According to HSE06 (partly with r2SCAN force constants) + T-matrix and Boltzmann transport, Pd on Si's site in 4H-SiC (space group P63mc) (4H polytype, hexagonal (h) Si site, charge -1, 3 unpaired electrons, no free-carrier scattering, 1e20 defects/cm³, averaged over directions) (remark: the same calculation in r2SCAN missed its lab check on dopants that give free carriers; leaves out scattering by the defect's spin or reorientation; from a small supercell, whose images affect the defect strongly) has a LTC at 300 K with the defect modelled solely by its mass difference ΔM of 188 W/m-K.
According to HSE06 (partly with r2SCAN force constants) + T-matrix and Boltzmann transport, an aluminum substitutional on silicon (AlSi) in zinc-blende GeSi (ordered structure, -1 charge state, defect concentration 1×10²⁰ cm⁻³, electron-phonon scattering neglected) (remark: the same calculation in r2SCAN missed its lab check on dopants that give free carriers; the change in the bonds probably reaches beyond the atoms calculated; the real, disordered material conducts heat much less well) has a LTC at 300 K with the defect modelled solely by its mass difference ΔM of 133 W/m-K and a lattice thermal conductivity at 300 K with defect scattering from force-constant changes only of 98.7 W/m-K.
According to PBEsol (partly with r2SCAN force constants) + T-matrix and Boltzmann transport, a molybdenum substitutional on aluminum (MoAl) in 2H-AlN (defects of charge +3 at 1 × 10²⁰ cm⁻³, no scattering by free electrons or holes) (remark: the same calculation in r2SCAN missed its lab check on dopants that give free carriers; the defect's scattering is probably a little low; from a small supercell, whose images affect the defect strongly) has a κ_lat perpendicular to c at 300 K of 111 W/m-K and a lattice thermal conductivity along the c axis at 300 K of 103 W/m-K.
According to PBEsol (partly with r2SCAN force constants) + T-matrix and Boltzmann transport, Li on Al's site in α-Al2O3 (space group R-3c) (charge -2, no free-carrier scattering, 1e20 defects/cm³) (remark: the same calculation in r2SCAN missed its lab check on dopants that give free carriers; the defect's scattering is probably a little low) has a κ_lat perpendicular to c at 300 K of 32.4 W/m-K and a lattice thermal conductivity along the c axis at 300 K of 33.1 W/m-K.
According to HSE06 (partly with r2SCAN force constants) + T-matrix and Boltzmann transport, Na on Ga's site in ZnInGaO4 (space group R3m) (ordered model, charge -2, no free-carrier scattering, 1e20 defects/cm³, averaged over directions) (remark: the same calculation in r2SCAN missed its lab check on dopants that give free carriers; the defect's scattering is probably a little low; the real, disordered material conducts heat much less well) has a lattice thermal conductivity at 300 K with defect scattering from force-constant changes only of 21.1 W/m-K.
According to PBEsol (partly with r2SCAN force constants) + T-matrix and Boltzmann transport, an aluminum interstitial defect (Al_{i}) in C (space group Fd-3m) (defects of charge -1 at 1 × 10²⁰ cm⁻³, no scattering by free electrons or holes) (remark: the same calculation in r2SCAN missed its lab check on dopants that give free carriers; from a small supercell, whose images affect the defect strongly) has a LTC at 300 K with the defect modelled as massless and altering only the interatomic force constants of 593 W/m-K.
At the PBEsol (partly with r2SCAN force constants) + T-matrix and Boltzmann transport level, P on O's site in alpha-Ga2O3 (space group R-3c) (charge -1, no free-carrier scattering, 1e20 defects/cm³, averaged over directions) (remark: the same calculation in r2SCAN missed its lab check on dopants that give free carriers; the defect's scattering is probably a little low) shows a lattice thermal conductivity at 300 K with defect scattering from force-constant changes only of 12.1 W/m-K.
According to PBEsol (partly with r2SCAN force constants) + T-matrix and Boltzmann transport, a chromium substitutional on magnesium (CrMg) in magnesium oxide MgO (space group Fm-3m) (defect density 1e20 cm-3, +1 charge state, 3 unpaired spins, electron-phonon scattering not included) (remark: the same calculation in r2SCAN missed its lab check on dopants that give free carriers; the defect's scattering is probably a little low; leaves out scattering by the defect's spin or reorientation) has a lattice thermal conductivity at 300 K with defect scattering from force-constant changes only of 50.4 W/m-K.